DFT results

| Formula | Functional | Minimum adsorbate–surface Mo–Si distance [Å] | Nearest-neighbour distance from adsorbate Mo to surface Mo [Å] | Minimum adsorbate–surface Br–Mo distance [Å] | Minimum adsorbate–surface Br–Si distance [Å] | Minimum adsorbate–surface O–Mo distance [Å] | Longest Mo–Br bond in the adsorbed species [Å] |
|---|---|---|---|---|---|---|---|
| MoOBr4 adsorbed on Mo/Si-terminated tetragonal MoSi2(110) | rev-vdW-DF2 | 2.56 | 2.92 | 2.60 | 2.88 | 2.02 | 2.71 |